DFT results

Within Stillinger-Weber (force field), Cd2ZnSeTe2 (Cmc2_1) is found to have a bulk modulus of 53 GPa.

Within optPBE-vdW, BaGeF6 (R-3) is found to have a bulk modulus of 24 GPa.

Within GGA-PBEsol, Cs4SiCN4 (C2/m) is found to have a bulk modulus of 23 GPa.

Within GGA-PBEsol, MgPdZn (Amm2) is found to have a bulk modulus of 103 GPa.